Simulation summary

1. an O vacancy with added 2 F near the interface of amorphous Al2O3 on amorphous InGaZn4O7, 0.2 Å into the amorphous Al2O3 from interface 1: hybrid DFT (HSE06) (remark: one site in one model; a nearby site is lower; a lower state of another sort isn't counted; a lower structure may be missing; not checked against measurements) binding energy (positive if bound) relative to 2 separate atoms of interstitial F 7.0 Å into the amorphous InGaZn4O7 (Fermi level at the VBM of amorphous InGaZn4O7) -2.82 eV, binding energy (positive if bound) relative to 2 separate atoms of interstitial F 7.0 Å into the amorphous InGaZn4O7 (Fermi level at mid-gap of amorphous InGaZn4O7) 0.76 eV, binding energy (positive if bound) relative to 2 separate atoms of interstitial F 7.0 Å into the amorphous InGaZn4O7 (Fermi level at the CBM of amorphous InGaZn4O7) 0.93 eV